Calculated properties

optB88-vdW//rev-vdW-DF2 gives SiH3SiHSiH3 adsorbed on Si-terminated tetragonal MoSi2(112) precovered with 12.1 O per nm² (1.24 nm² cell) (remark: the same calculation in rev-vdW-DF2 missed its lab check on clean surfaces; the surface itself rearranges; the layer has a lower arrangement that the search missed; may include a further rebuilding of the surface) an E$_{form}$ using SiH$_4$ gas and H$_2$ gas as references of -0.74 eV and a shift in adsorption energy vs. the clean surface (positive if weaker) of 0.38 eV.